First-principles data

With PBEsol, we obtain for a rhombohedral RbScTe<sub>2</sub>(11-20) slab [R-3m] (film thickness 4.3 Å) a specific surface energy of 0.27 J/m².
With HSE06, we obtain for a neutral Fe-on-Al antisite in hexagonal Fe<sub>6</sub>Al<sub>2</sub>B [P-62m] (vs. pure elements, 27 atoms/cell) (remark: doubtful: it includes the strain energy of another functional's geometry) a formation enthalpy of 0.74 eV.